DFT results

Task: estimate the r²SCAN+rVV10 result for B11 TiAu (space group P4/nmm).
Answer: density 12.22 g/cm³, cohesive energy 4.84 eV/atom and states at Fermi level 0.50 per eV per atom

Task: estimate the r²SCAN+rVV10 result for Cs2HfCl6 (space group Fm-3m).
Answer: density 4.00 g/cm³, energy above competing phases -76 meV/atom and cohesive energy 4.20 eV/atom
As measured, Cs2HfCl6 (Fm-3m) has a density of 3.9 g/cm³ (single crystal).

Task: estimate the DFT-r2SCAN result for lanthanum nickel silicide (LaNiSi) (space group P4/nmm).
Answer: density 6.19 g/cm³, cohesive energy 5.14 eV/atom and states at Fermi level 0.662 per eV per atom

Q: What does r²SCAN+rVV10 give for Rb2Yb5Si12 (space group P-4m2) (no spin)?
A: The density is 5.17 g/cm³, the cohesive energy is 4.17 eV/atom and the states at Fermi level is 0.374 per eV per atom.

Task: estimate the r²SCAN+rVV10 result for barium yttrium selenide (BaY₂Se₄) (space group Pnma).
Answer: density 5.21 g/cm³, energy above competing phases -74 meV/atom and cohesive energy 5.43 eV/atom
Measurements on it find a density of 5.23 g/cm³ (CaFe2O4 type, pycnometric).

Q: What does DFT-r2SCAN give for cesium lithium thallium oxide (Cs₂Li₃TlO₄) (space group Ibam)?
A: The density is 5.59 g/cm³, the energy above competing phases is 34 meV/atom and the cohesive energy is 3.46 eV/atom.

Q: What does DFT-r2SCAN give for C15 uranium dialuminide?
A: The density is 8.20 g/cm³, the energy above competing phases is 9 meV/atom, the cohesive energy is 4.49 eV/atom and the states at Fermi level is 0.87 per eV per atom.
Experimentally, it has a density of 8.137 g/cm³ (X-ray density).

Task: estimate the DFT-r2SCAN result for AlHO (space group P213).
Answer: density 2.40 g/cm³, energy above competing phases 125 meV/atom and cohesive energy 4.67 eV/atom

Q: What does DFT-r2SCAN give for perovskite caesium calcium hydride?
A: The density is 3.00 g/cm³, the energy above competing phases is 6 meV/atom and the cohesive energy is 2.46 eV/atom.

Task: estimate the r²SCAN+rVV10 result for NbOBr2F (space group Cmcm).
Answer: density 4.00 g/cm³, energy above competing phases -11 meV/atom and cohesive energy 4.85 eV/atom

Q: What does DFT-r2SCAN give for cesium sodium palladium phosphide (CsNaPd₄P₄) (space group Amm2)?
A: The density is 5.24 g/cm³, the energy above competing phases is 50 meV/atom, the cohesive energy is 3.71 eV/atom and the states at Fermi level is 0.23 per eV per atom.

Q: What does r²SCAN+rVV10 give for Hf₂ReAu intermetallic (space group Fm3̄m)?
A: The density is 16.95 g/cm³, the energy above competing phases is 114 meV/atom, the cohesive energy is 6.71 eV/atom and the states at Fermi level is 0.57 per eV per atom.

Task: estimate the DFT-r2SCAN result for actinium palladium phosphide (AcPd₂P₂) (space group I4/mmm).
Answer: density 8.94 g/cm³, energy above competing phases 6 meV/atom, cohesive energy 4.73 eV/atom and states at Fermi level 0.29 per eV per atom

Q: What does r²SCAN+U give for BaFe4O7 (space group P312)?
A: The density is 4.91 g/cm³ and the energy above competing phases is 8 meV/atom.

Q: What does r²SCAN+rVV10 give for PtTi2Te4 (space group C2/m)?
A: The density is 7.98 g/cm³, the cohesive energy is 4.38 eV/atom and the states at Fermi level is 0.42 per eV per atom.

Task: estimate the r²SCAN+rVV10 result for TlBi intermetallic (space group Pm3̄m).
Answer: density 11.44 g/cm³, energy above competing phases 126 meV/atom, cohesive energy 2.35 eV/atom and states at Fermi level 0.56 per eV per atom